Calculations on the (110) facet of B$_{4}$CO$_{4}$ (I-4) (8.1 Å thick layer) with DFT-HSE06 yield an electron affinity (EA) of 2.29 eV.